Relaxed structures from a DFT study of these cases:
- an O vacancy with 2 N in place of 2 O beside it near the interface of orthorhombic HfO2(100) on amorphous SiO2
- an O vacancy near the interface of orthorhombic HfO2(100) on amorphous SiO2

They can include metastable forms and reference structures, such as a clean host or a free molecule. Learned potentials proposed many of the starting structures, and made any amorphous part.

A periodic cell (Hf50N2O171Si37, charge +5, net moment 1 μB), relaxed in HSE06:
260
Lattice="11.2608 0 0 0.0512 11.2991 0 0 0 25.829" pbc="T T T"
O 11.107 10.226 0.028
O 6.667 1.072 0.115
O 2.8 6.007 0.108
O 4.876 7.662 0.206
O 9.224 1.877 0.259
O 0.265 6.731 0.291
O 7.183 8.828 0.273
O 4.814 4.115 0.411
O 2.397 10.908 0.367
Hf 1.033 4.917 0.829
Hf 2.385 1.811 0.881
Hf 9.038 4.078 0.878
Hf 3.497 9.273 1.017
Hf 11.207 8.55 1.127
Hf 4.566 5.868 1.188
Hf 6.763 10.68 1.202
Hf 5.859 2.764 1.3
Hf 10.391 0.588 1.381
Hf 8.152 7.36 1.366
O 4.196 1.582 1.774
O 10.828 3.695 1.81
O 8.714 10.677 1.751
O 6.488 6.17 1.86
O 1.803 8.417 1.881
O 0.906 1.082 2.431
O 7.645 3.316 2.385
O 1.995 3.387 2.404
O 5.318 10.059 2.409
O 9.859 7.89 2.522
O 3.236 5.573 2.631
O 8.813 5.579 2.567
O 6.453 1.012 2.693
O 4.111 7.909 2.657
O 10.972 10.169 2.652
O 0.701 6.108 2.942
O 5.28 3.93 3.046
O 7.457 8.579 3.02
O 2.997 10.678 3.023
O 9.745 1.612 3.09
Hf 4.573 0.502 3.54
Hf 0.242 2.825 3.527
Hf 2.362 7.276 3.534
Hf 6.986 5.079 3.568
Hf 9.198 9.647 3.635
Hf 7.903 1.804 3.94
Hf 3.399 4.037 3.928
Hf 10.233 6.268 3.944
Hf 5.598 8.55 3.926
Hf 1.238 10.823 3.92
O 3.458 1.944 4.458
O 10.291 4.215 4.503
O 5.794 6.486 4.496
O 1.262 8.741 4.523
O 8.057 11.053 4.522
O 0.499 1.277 5.004
O 7.272 3.553 5.031
O 9.522 8.067 5.027
O 5.028 10.317 5.029
O 2.732 5.795 5.082
O 1.645 3.537 5.189
O 8.41 5.803 5.207
O 10.643 10.331 5.226
O 6.133 1.299 5.28
O 3.946 8.041 5.32
O 9.11 2.019 5.739
O 4.639 4.241 5.703
O 0.144 6.509 5.722
O 6.912 8.799 5.71
O 2.431 11.03 5.73
Hf 2.276 1.782 6.178
Hf 9.075 4.06 6.191
Hf 4.562 6.274 6.193
Hf 0.039 8.592 6.179
Hf 6.823 10.848 6.191
Hf 10.31 0.622 6.517
Hf 8.082 7.394 6.517
Hf 5.867 2.882 6.557
Hf 1.343 5.11 6.554
Hf 3.633 9.641 6.576
O 4.098 1.795 7.179
O 10.872 3.984 7.163
O 6.372 6.256 7.162
O 1.858 8.562 7.185
O 8.621 10.801 7.168
O 0.799 1.149 7.576
O 9.826 7.95 7.628
O 7.617 3.455 7.694
O 3.108 5.659 7.662
O 5.404 10.222 7.673
O 8.756 5.68 7.843
O 10.986 10.163 7.797
O 6.501 1.199 7.91
O 1.962 3.385 7.883
O 4.209 7.998 7.999
O 9.732 1.756 8.409
O 5.269 3.989 8.388
O 0.726 6.271 8.36
O 7.499 8.528 8.391
O 3.066 10.821 8.36
Hf 4.712 0.696 8.796
Hf 0.141 2.905 8.845
Hf 6.965 5.188 8.831
Hf 2.382 7.419 8.781
Hf 9.176 9.721 8.8
Hf 1.189 10.868 9.041
Hf 10.13 6.427 9.144
Hf 3.437 4.023 9.169
Hf 5.715 8.684 9.236
Hf 7.903 1.929 9.262
O 5.757 6.608 9.776
O 3.557 1.987 9.923
O 10.386 4.43 9.885
O 1.33 8.791 9.864
O 8.166 11.198 9.918
O 0.609 1.293 10.101
O 2.756 5.819 10.22
O 9.612 8.152 10.237
O 10.649 10.406 10.331
O 5.081 10.494 10.274
O 7.33 3.714 10.386
O 8.366 5.985 10.44
O 6.213 1.471 10.596
O 1.652 3.565 10.556
O 3.959 8.191 10.795
O 2.225 10.978 10.949
O 4.647 4.263 11.006
O 9.211 2.234 11.1
O 6.92 8.947 11.066
O 0.203 6.664 11.192
Hf 4.513 6.262 11.293
Hf 2.203 1.662 11.397
Hf 11.217 8.717 11.373
Hf 9.063 4.279 11.467
Hf 6.897 10.988 11.622
Hf 10.101 0.531 11.675
Hf 1.368 5.206 11.699
Hf 3.749 9.973 11.688
Hf 6.003 3 12.033
Hf 8.011 7.487 11.953
O 6.095 6.307 12.473
O 0.406 1.593 12.606
O 10.958 4.175 12.591
O 8.571 11.137 12.571
O 3.498 0.73 12.798
O 9.672 8.252 12.802
O 2.825 6.181 12.893
O 8.742 5.742 12.975
N 2.064 9.036 12.953
O 10.982 10.247 12.955
O 6.116 1.195 13.071
O 5.219 10.251 13.076
O 7.643 3.632 13.176
O 1.974 3.482 13.254
Si 0.38 2.972 13.434
O 4.555 3.265 13.429
Si 4.836 0.448 13.743
O 7.192 8.026 13.775
Si 6.148 6.874 14.045
N 2.365 9.308 14.043
Si 10.12 9.282 13.988
Si 8.04 4.896 14.203
Si 3.287 3.476 14.355
Si 3.245 6.361 14.505
O 4.626 7.196 14.485
O 11.077 2.723 14.85
O 6.705 5.582 14.829
O 11.288 8.442 14.773
O 3.291 4.892 15.103
O 9.02 9.624 15.085
O 4.667 0.59 15.336
O 2.848 2.322 15.375
O 9.063 4.834 15.424
O 2.204 7.161 15.431
Si 1.427 8.541 15.495
O 0.341 0.289 15.949
Si 11.044 1.799 16.187
Si 4.044 1.757 16.347
O 9.366 7.332 16.399
O 9.486 1.627 16.504
O 5.03 3.043 16.457
Si 8.976 8.91 16.583
Si 9.438 5.746 16.755
O 1.493 9.432 16.79
O 10.866 5.137 17.205
Si 0.308 10.523 17.197
O 0.588 2.685 17.254
O 7.446 2.986 17.281
O 7.541 9.096 17.308
O 10.19 9.689 17.335
Si 5.986 3.482 17.713
O 3.563 1.333 17.819
Si 8.692 2.139 17.82
O 8.499 5.473 17.997
O 5.996 5.052 18.105
Si 11.089 3.813 18.15
O 0.494 0.125 18.494
O 8.209 0.84 18.61
O 9.714 3.094 18.638
Si 6.903 8.846 18.82
Si 7.236 5.738 18.945
O 5.491 2.615 18.968
O 5.306 8.97 19.125
O 7.205 7.315 19.16
Si 4.153 1.784 19.31
O 0.725 4.2 19.394
O 1.232 6.816 19.633
O 0.621 9.332 19.81
O 7.635 9.884 19.801
Si 0.213 10.865 19.995
Si 8.411 11.28 19.966
O 4.571 0.464 20.097
O 3.229 2.651 20.325
O 9.93 10.966 20.312
O 7.423 5.038 20.376
Si 1.157 5.377 20.378
Si 1.476 8.171 20.488
O 3.019 8.624 20.453
Si 4.617 8.719 20.595
O 2.63 5.104 20.937
O 0.957 0.39 21.098
O 7.821 0.889 21.15
O 5.068 4.291 21.132
O 5.176 7.381 21.312
Si 3.552 3.878 21.374
O 0.142 5.478 21.634
Si 4.623 0.125 21.686
Si 6.55 4.585 21.659
O 5.03 9.862 21.668
O 0.855 7.968 21.975
O 7.194 3.239 22.247
O 3.209 0.365 22.368
Si 7.155 1.644 22.367
Si 1.645 0.613 22.521
O 5.66 1.057 22.499
Si 0.34 6.634 22.749
O 6.438 5.716 22.816
Si 5.432 6.982 22.855
O 3.367 3.627 22.972
O 1.364 2.091 23.114
O 4.043 6.699 23.629
O 10.252 6.741 23.623
O 1.166 10.843 23.631
O 8.026 1.345 23.714
O 6.151 8.177 23.717
O 1.529 6.291 23.78
Si 2.498 2.807 24.051
Si 2.754 6.964 24.587
O 3.298 1.719 24.926
O 2.583 8.477 25.145
Si 7.864 1.892 25.189
Si 10.073 6.411 25.2
Si 5.83 8.668 25.191
Si 1.096 11.05 25.202
O 1.842 3.542 25.416
O 10.576 4.752 25.438
O 7.377 3.39 25.574
O 5.162 10.092 25.599
O 0.551 1.219 25.74
O 8.548 5.864 25.795
O 9.584 7.957 25.812

A periodic cell (Hf50N2O171Si37, charge +4), relaxed in HSE06:
260
Lattice="11.2608 0 0 0.0512 11.2991 0 0 0 25.829" pbc="T T T"
O 11.118 10.217 0.024
O 6.669 1.067 0.13
O 2.815 5.999 0.142
O 4.884 7.644 0.214
O 9.225 1.885 0.284
O 0.269 6.731 0.318
O 7.185 8.824 0.271
O 4.814 4.112 0.424
O 2.401 10.898 0.378
Hf 2.379 1.807 0.899
Hf 9.037 4.085 0.906
Hf 1.037 4.915 0.857
Hf 3.498 9.261 1.033
Hf 11.206 8.553 1.147
Hf 4.572 5.859 1.227
Hf 6.759 10.672 1.218
Hf 5.853 2.763 1.324
Hf 10.391 0.583 1.391
Hf 8.151 7.361 1.381
O 4.191 1.579 1.786
O 10.827 3.692 1.825
O 8.711 10.675 1.754
O 6.497 6.167 1.874
O 1.803 8.413 1.89
O 0.902 1.077 2.436
O 7.64 3.311 2.404
O 1.988 3.379 2.416
O 5.305 10.05 2.415
O 9.852 7.888 2.537
O 3.221 5.563 2.65
O 8.812 5.574 2.575
O 6.444 1.004 2.707
O 4.109 7.893 2.66
O 10.965 10.168 2.657
O 5.271 3.941 3.049
O 0.695 6.105 2.955
O 7.448 8.585 3.021
O 2.99 10.672 3.034
O 9.739 1.602 3.099
Hf 0.233 2.818 3.549
Hf 4.566 0.494 3.56
Hf 6.987 5.074 3.594
Hf 2.359 7.272 3.557
Hf 9.192 9.645 3.655
Hf 5.591 8.543 3.942
Hf 1.23 10.816 3.936
Hf 7.896 1.794 3.962
Hf 3.39 4.032 3.952
Hf 10.228 6.264 3.965
O 3.456 1.938 4.473
O 10.279 4.208 4.512
O 5.782 6.481 4.499
O 1.239 8.735 4.522
O 8.042 11.043 4.535
O 0.49 1.267 5.01
O 7.257 3.542 5.042
O 9.505 8.063 5.039
O 5.015 10.307 5.04
O 2.717 5.787 5.093
O 1.637 3.524 5.198
O 8.399 5.797 5.214
O 10.632 10.325 5.232
O 6.123 1.285 5.295
O 3.928 8.031 5.313
O 9.101 2.01 5.745
O 4.628 4.233 5.712
O 0.13 6.502 5.729
O 6.894 8.789 5.716
O 2.42 11.02 5.734
Hf 2.269 1.769 6.203
Hf 9.057 4.054 6.211
Hf 4.545 6.271 6.214
Hf 11.285 8.586 6.198
Hf 6.805 10.838 6.22
Hf 10.293 0.609 6.536
Hf 8.062 7.389 6.542
Hf 5.84 2.862 6.585
Hf 1.327 5.099 6.57
Hf 3.617 9.629 6.592
O 4.08 1.78 7.208
O 10.858 3.967 7.164
O 6.366 6.233 7.154
O 1.854 8.533 7.165
O 8.605 10.789 7.175
O 0.784 1.136 7.58
O 9.812 7.938 7.638
O 7.6 3.436 7.699
O 3.097 5.64 7.659
O 5.383 10.206 7.694
O 8.747 5.666 7.847
O 10.964 10.154 7.8
O 6.471 1.178 7.931
O 1.942 3.371 7.889
O 4.199 7.976 7.987
O 9.712 1.742 8.411
O 5.256 3.982 8.39
O 0.717 6.254 8.353
O 7.468 8.523 8.398
O 3.04 10.805 8.355
Hf 6.954 5.178 8.838
Hf 2.376 7.404 8.788
Hf 9.148 9.703 8.826
Hf 4.692 0.651 8.858
Hf 0.125 2.886 8.857
Hf 1.169 10.85 9.058
Hf 3.426 3.994 9.179
Hf 10.127 6.423 9.16
Hf 7.883 1.908 9.278
Hf 5.668 8.689 9.283
O 5.745 6.591 9.762
O 1.277 8.777 9.795
O 3.526 1.973 9.934
O 10.369 4.412 9.879
O 8.144 11.189 9.923
O 0.582 1.278 10.106
O 2.747 5.795 10.206
O 9.577 8.131 10.247
O 10.626 10.387 10.339
O 5.012 10.463 10.334
O 7.307 3.703 10.39
O 8.353 5.965 10.432
O 6.177 1.462 10.601
O 1.631 3.547 10.563
O 3.957 8.162 10.781
O 4.635 4.242 10.995
O 2.21 10.967 10.952
O 9.183 2.232 11.097
O 0.179 6.636 11.143
O 6.909 8.932 11.062
Hf 4.509 6.245 11.288
Hf 2.178 1.627 11.415
Hf 11.245 8.708 11.389
Hf 9.05 4.27 11.463
Hf 6.811 10.969 11.641
Hf 10.047 0.509 11.675
Hf 1.354 5.192 11.687
Hf 8.037 7.494 11.926
Hf 3.597 9.87 11.865
Hf 5.989 3.004 12.042
O 6.115 6.282 12.446
O 0.364 1.601 12.61
O 10.938 4.178 12.591
N 1.868 8.843 12.648
O 8.51 11.133 12.566
O 3.466 0.735 12.838
O 9.68 8.274 12.8
O 2.85 6.129 12.853
O 10.951 10.307 12.949
O 8.755 5.75 12.964
O 6.087 1.223 13.082
O 5.243 10.267 13.102
O 7.649 3.638 13.182
O 1.943 3.482 13.267
Si 0.349 2.974 13.441
O 4.534 3.295 13.427
O 7.204 8.026 13.748
N 2.426 9.226 13.677
Si 4.82 0.448 13.753
Si 6.168 6.868 14.008
Si 10.134 9.313 13.979
Si 8.058 4.908 14.195
Si 3.263 3.489 14.352
O 4.643 7.18 14.435
Si 3.255 6.356 14.462
O 0.068 8.512 14.733
O 6.724 5.593 14.823
O 11.04 2.755 14.866
O 3.269 4.904 15.105
O 9.056 9.644 15.106
Si 1.569 8.652 15.218
O 2.213 7.199 15.321
O 4.674 0.621 15.35
O 2.833 2.339 15.383
O 9.086 4.859 15.415
O 0.346 0.345 15.921
Si 11.003 1.818 16.193
Si 4.044 1.79 16.341
O 5.003 3.101 16.445
O 9.443 7.348 16.393
O 9.45 1.614 16.538
O 1.702 9.542 16.525
Si 9.105 8.932 16.6
Si 9.466 5.766 16.745
Si 0.499 10.511 17.097
O 7.427 3.08 17.218
O 10.868 5.126 17.226
O 0.538 2.663 17.3
O 10.385 9.669 17.295
O 7.695 9.132 17.38
Si 5.968 3.562 17.682
O 3.588 1.367 17.821
Si 8.621 2.189 17.806
O 8.5 5.524 17.976
O 5.992 5.132 18.09
Si 11.052 3.809 18.179
O 0.891 11.274 18.446
O 8 0.958 18.619
O 9.655 3.115 18.647
Si 7.25 5.781 18.939
Si 6.998 8.886 18.864
O 5.491 2.702 18.95
O 5.388 9.01 19.137
O 7.263 7.349 19.224
Si 4.184 1.824 19.297
O 0.683 4.19 19.43
O 1.224 6.812 19.657
O 7.722 9.934 19.85
Si 8.391 0.073 19.913
Si 0.302 10.873 19.915
O 10.018 11.203 19.946
O 0.509 9.292 19.954
O 4.642 0.509 20.078
O 3.241 2.654 20.328
O 7.417 5.034 20.35
Si 1.145 5.372 20.396
O 3.02 8.662 20.36
Si 1.488 8.165 20.513
Si 4.62 8.741 20.565
O 2.624 5.094 20.942
O 0.963 0.375 21.096
O 7.992 0.89 21.216
O 5.067 4.292 21.153
O 5.136 7.398 21.308
Si 3.551 3.874 21.387
Si 6.558 4.591 21.645
Si 4.652 0.152 21.663
O 0.145 5.472 21.665
O 5.004 9.879 21.653
O 0.99 7.917 22.039
O 7.219 3.248 22.226
O 3.239 0.43 22.335
Si 7.22 1.653 22.369
Si 1.664 0.62 22.511
O 5.731 1.042 22.465
O 6.451 5.74 22.786
Si 0.385 6.608 22.791
Si 5.421 6.989 22.846
O 3.362 3.62 22.983
O 1.358 2.091 23.113
O 4.045 6.675 23.632
O 10.288 6.755 23.647
O 1.215 10.845 23.632
O 8.048 1.374 23.742
O 6.131 8.185 23.713
O 1.544 6.22 23.837
Si 2.487 2.803 24.064
Si 2.77 6.938 24.613
O 3.285 1.709 24.932
O 2.594 8.457 25.149
Si 7.865 1.9 25.22
Si 10.083 6.413 25.221
Si 5.827 8.659 25.199
Si 1.109 11.045 25.205
O 1.839 3.538 25.431
O 10.578 4.754 25.459
O 7.373 3.396 25.601
O 5.158 10.082 25.609
O 0.552 1.21 25.742
O 8.552 5.866 25.803
O 9.589 7.958 25.826

A periodic cell (Hf50N2O171Si37, charge +3, net moment 1 μB), relaxed in HSE06:
260
Lattice="11.2608 0 0 0.0512 11.2991 0 0 0 25.829" pbc="T T T"
O 9.596 7.959 0.001
O 11.124 10.214 0.023
O 6.67 1.069 0.135
O 2.824 5.996 0.152
O 4.892 7.638 0.216
O 9.228 1.889 0.285
O 0.278 6.734 0.324
O 7.192 8.825 0.27
O 4.821 4.119 0.424
O 2.405 10.897 0.377
Hf 2.376 1.809 0.909
Hf 9.038 4.09 0.916
Hf 1.043 4.92 0.876
Hf 3.504 9.264 1.043
Hf 4.578 5.858 1.246
Hf 11.211 8.556 1.157
Hf 6.762 10.673 1.225
Hf 5.852 2.768 1.331
Hf 10.391 0.586 1.397
Hf 8.156 7.363 1.387
O 4.191 1.583 1.785
O 10.829 3.691 1.828
O 8.714 10.68 1.752
O 6.505 6.171 1.877
O 1.809 8.415 1.891
O 0.903 1.078 2.434
O 7.64 3.312 2.408
O 1.987 3.381 2.417
O 5.3 10.049 2.409
O 9.854 7.89 2.542
O 8.816 5.577 2.576
O 6.441 1.003 2.711
O 3.213 5.563 2.656
O 4.113 7.888 2.656
O 10.964 10.171 2.658
O 5.269 3.956 3.043
O 0.695 6.107 2.955
O 7.449 8.596 3.014
O 2.989 10.674 3.027
O 9.738 1.605 3.098
Hf 4.564 0.495 3.567
Hf 0.231 2.82 3.561
Hf 6.991 5.079 3.606
Hf 2.366 7.276 3.57
Hf 9.196 9.646 3.666
Hf 5.595 8.543 3.945
Hf 1.23 10.818 3.941
Hf 7.894 1.795 3.973
Hf 3.39 4.037 3.968
Hf 10.231 6.266 3.976
O 3.458 1.943 4.469
O 10.276 4.21 4.51
O 5.781 6.484 4.496
O 1.234 8.737 4.517
O 8.045 11.045 4.535
O 0.487 1.268 5.004
O 7.253 3.544 5.042
O 9.503 8.065 5.043
O 5.016 10.307 5.032
O 2.715 5.79 5.099
O 1.638 3.525 5.201
O 8.401 5.8 5.215
O 10.636 10.325 5.233
O 6.126 1.284 5.299
O 3.921 8.033 5.292
O 9.1 2.014 5.742
O 4.63 4.239 5.712
O 0.132 6.504 5.728
O 6.893 8.787 5.71
O 2.423 11.025 5.722
Hf 2.265 1.771 6.212
Hf 9.051 4.059 6.225
Hf 4.543 6.284 6.228
Hf 11.286 8.587 6.211
Hf 6.805 10.837 6.234
Hf 10.281 0.608 6.546
Hf 5.833 2.861 6.598
Hf 1.325 5.104 6.587
Hf 8.062 7.393 6.559
Hf 3.613 9.63 6.589
O 6.371 6.225 7.145
O 4.077 1.779 7.201
O 10.858 3.968 7.156
O 1.863 8.525 7.151
O 8.603 10.785 7.177
O 0.777 1.135 7.569
O 9.818 7.936 7.64
O 7.598 3.431 7.697
O 3.101 5.635 7.66
O 5.375 10.204 7.681
O 8.748 5.668 7.85
O 10.955 10.156 7.8
O 6.463 1.173 7.936
O 1.936 3.371 7.892
O 4.211 7.96 7.946
O 3.031 10.802 8.338
O 9.704 1.744 8.403
O 5.253 3.978 8.388
O 0.725 6.257 8.35
O 7.466 8.524 8.387
Hf 6.957 5.176 8.846
Hf 2.394 7.409 8.801
Hf 4.684 0.639 8.873
Hf 0.117 2.888 8.863
Hf 9.154 9.693 8.853
Hf 1.16 10.85 9.061
Hf 3.424 3.99 9.188
Hf 10.136 6.435 9.18
Hf 7.879 1.898 9.291
Hf 5.659 8.686 9.284
O 5.743 6.582 9.747
O 1.26 8.776 9.751
O 3.516 1.976 9.924
O 10.349 4.4 9.865
O 8.144 11.186 9.924
O 0.573 1.285 10.091
O 2.74 5.789 10.201
O 9.558 8.131 10.248
O 5.01 10.449 10.312
O 7.299 3.697 10.389
O 8.349 5.959 10.432
O 10.636 10.382 10.358
O 6.161 1.457 10.601
O 1.624 3.555 10.575
O 3.937 8.146 10.698
O 2.206 10.976 10.924
O 4.637 4.244 10.988
O 9.172 2.229 11.098
O 0.151 6.612 11.111
O 6.897 8.918 11.053
Hf 4.502 6.248 11.286
Hf 2.163 1.621 11.415
Hf 0.063 8.706 11.437
Hf 9.047 4.265 11.461
Hf 6.756 10.951 11.643
Hf 10.017 0.485 11.692
Hf 1.358 5.206 11.699
Hf 8.067 7.507 11.916
Hf 3.49 9.806 11.893
Hf 5.976 2.999 12.051
O 6.111 6.298 12.436
O 0.351 1.616 12.596
O 10.927 4.186 12.594
N 1.826 8.718 12.574
O 8.458 11.136 12.558
O 3.43 0.774 12.838
O 2.898 6.084 12.844
O 9.707 8.278 12.803
O 8.753 5.752 12.959
O 10.911 10.353 12.985
O 6.046 1.216 13.082
O 5.189 10.261 13.085
O 7.638 3.642 13.185
O 1.927 3.507 13.286
Si 0.34 2.979 13.441
O 4.528 3.319 13.43
Si 4.77 0.438 13.739
O 7.214 8.039 13.734
N 2.408 9.269 13.651
Si 6.168 6.888 13.995
Si 10.142 9.319 13.996
Si 8.051 4.918 14.188
Si 3.256 3.522 14.356
O 4.651 7.196 14.44
Si 3.254 6.383 14.457
O 6.728 5.614 14.817
O 0.066 8.545 14.769
O 11.029 2.747 14.867
O 3.283 4.93 15.116
Si 1.619 8.701 15.113
O 9.044 9.639 15.116
O 4.643 0.618 15.342
O 2.179 7.201 15.289
O 2.828 2.371 15.39
O 9.079 4.856 15.412
O 0.349 0.343 15.924
Si 11.001 1.807 16.192
Si 4.035 1.795 16.329
O 5.013 3.093 16.444
O 9.444 7.34 16.401
O 9.448 1.606 16.55
O 1.748 9.547 16.472
Si 9.132 8.93 16.602
Si 9.466 5.761 16.738
Si 0.545 10.481 17.068
O 7.43 3.082 17.228
O 10.864 5.113 17.224
O 0.532 2.651 17.307
O 10.418 9.656 17.295
O 7.727 9.134 17.401
Si 5.968 3.561 17.68
O 3.584 1.378 17.816
Si 8.621 2.185 17.813
O 8.504 5.519 17.976
O 5.993 5.132 18.091
Si 11.049 3.801 18.18
O 0.945 11.226 18.435
O 7.986 0.964 18.635
O 9.654 3.109 18.659
Si 7.254 5.778 18.934
Si 7.022 8.886 18.874
O 5.487 2.708 18.954
O 5.411 9.015 19.146
O 7.271 7.345 19.234
Si 4.181 1.826 19.29
O 0.679 4.189 19.432
O 1.224 6.812 19.663
Si 8.412 0.073 19.914
O 7.748 9.93 19.868
Si 0.323 10.868 19.896
O 10.043 11.229 19.902
O 0.497 9.285 19.99
O 4.636 0.509 20.07
O 3.241 2.651 20.331
O 7.417 5.029 20.346
Si 1.147 5.37 20.397
O 3.026 8.662 20.351
Si 1.495 8.162 20.52
Si 4.628 8.742 20.564
O 2.627 5.091 20.939
O 0.973 0.374 21.086
O 8.031 0.878 21.233
O 5.067 4.287 21.164
O 5.138 7.399 21.313
Si 3.551 3.87 21.391
Si 6.563 4.586 21.643
Si 4.653 0.155 21.655
O 0.153 5.468 21.672
O 5.002 9.882 21.654
O 1.019 7.904 22.051
O 7.231 3.244 22.218
O 3.244 0.438 22.336
O 5.744 1.041 22.446
Si 7.235 1.648 22.367
Si 1.667 0.622 22.506
O 6.459 5.739 22.782
Si 0.401 6.6 22.801
Si 5.426 6.985 22.85
O 3.355 3.619 22.986
O 1.355 2.092 23.111
O 4.053 6.665 23.635
O 1.219 10.848 23.63
O 8.047 1.377 23.749
O 10.303 6.755 23.653
O 6.135 8.182 23.716
O 1.557 6.207 23.847
Si 2.481 2.803 24.071
Si 2.781 6.932 24.623
O 3.279 1.708 24.933
O 2.607 8.454 25.148
Si 7.865 1.903 25.228
Si 10.092 6.414 25.229
Si 5.831 8.656 25.204
Si 1.112 11.046 25.206
O 1.838 3.54 25.437
O 10.584 4.758 25.469
O 7.375 3.4 25.604
O 5.163 10.08 25.607
O 0.552 1.21 25.74
O 8.557 5.869 25.804
